DFT results

r²SCAN+rVV10 run on Cs8Cu16V7MoSe32 in P1, (1-11) surface finished: γ_surf = 0.23 J m-2
r2SCAN meta-GGA run on Sn3Ge in P-4m2 finished: formation energy per atom = 0.04 eV atom⁻¹
RPA, on RPBE's structures run on Y2Ga7 in P-3m1, (10-10) surface, sites: 1 finished: S adsorption energy (RPA) = -1.65 eV
r2SCAN meta-GGA run on Sr8Pd23NbO32 in Imm2, (110) surface finished: γ_surf = 1.47 J m-2
r2SCAN meta-GGA run on La4Al3O10 in I4/mmm finished: volume per atom = 11.7 A^3/atom
r2SCAN meta-GGA run on Fe7Ga in I4/mmm finished: formation energy per atom = -0.06 eV atom⁻¹
r2SCAN meta-GGA run on V4IrC2 in Cmcm finished: incompressibility = 271 GPa
r2SCAN meta-GGA run on Ca5LaGeSbN2 in Pmmm, (001) surface finished: γ_surf = 0.95 J m-2
r²SCAN+rVV10 run on KCaPt6B2 in P6/mmm finished: volume per atom = 15.3 A^3/atom
r2SCAN meta-GGA run on praseodymium dodecaboride in Fm-3m (remark: 4f moments left out) finished: magnetic moment = 0.00 μB per atom
HSE06 hybrid DFT run on Sr2CdAs2 in Cmc2_1 finished: calculated min. direct gap = 1.25 eV, calculated E_gap with SO coupling = 1.19 eV
r2SCAN meta-GGA run on LiAgTiF6 in P321, (11-21) surface (remark: may be polar) finished: γ_surf = 0.31 J m-2
r2SCAN meta-GGA run on BaPd5 in P6/mmm finished: magnetic moment = 0.00 μB per atom
r2SCAN meta-GGA run on Ni2GaS3 in Cc finished: calculated energy band gap = 0.00 eV
RPBE run on LaNi2Ga5 in Immm, (103) surface (remark: on (103), next to La and Ni) finished: RPBE dissociative adsorption energy of H2 (adjacent fragments) = 0.00 eV
r2SCAN meta-GGA run on MoGe2 in P6222, (22-43) surface finished: γ_surf = 1.37 J m-2
the study of a defect (r²SCAN, against HSE06's band edges) run on Cu2CdSnSeS3 in Cm, point defect N_i finished: defect formation energy for a midgap Fermi level, minimized over the allowed atomic chemical potentials = 3.83 eV, energy to form the interstitial from its elemental reservoir at a mid-gap Fermi level = 2.80 eV
r2SCAN meta-GGA run on In2Al4O9 in P-3c1 finished: theoretical density = 5.42 g/cm3, E_hull (compound itself excluded from the hull) = 79 meV per atom, cohesive energy (E_coh) = 5.73 eV atom⁻¹
r2SCAN meta-GGA run on Mn10Sn3Ge3 in P-62m finished: magnetic moment = 2.10 μB per atom
HSE06 hybrid DFT run on Na2Sn2Se3 in P2_1/c finished: calculated min. direct gap = 1.86 eV, calculated E_gap with SO coupling = 1.51 eV
r2SCAN meta-GGA run on LuAu2 in I4/mmm, (110) surface finished: γ_surf = 1.12 J m-2
r2SCAN meta-GGA run on La2AgIn3 in P3m1, (10-12) surface finished: γ_surf = 0.89 J m-2
r²SCAN+rVV10 run on Ag8In7TcTe8Se8 in C2, (041) surface finished: γ_surf = 0.45 J m-2
r2SCAN meta-GGA run on HfRe2 in P6_3/mmc, (10-12) surface finished: γ_surf = 3.12 J m-2